{"compound": "(0001)-oriented wurtzite-phase ZnO, surface-hydroxylated to 5.6 bridging OH groups/nm²", "system": "O atom (bonded to C, and to Zn of the surface) of intact adsorbed acetic acid, θ = 0.92 nm⁻²", "method": "PBEsol ΔSCF on r2SCAN+rVV10 geometries", "remark": "not checked against measurements; the slab has an unscreened polarization field; at best metastable, as a reacted form is lower; a bond of the surface opens", "O 1s XPS chemical shift referenced to the O atom bonded to C in the free AcOH molecule [eV]": -4.33}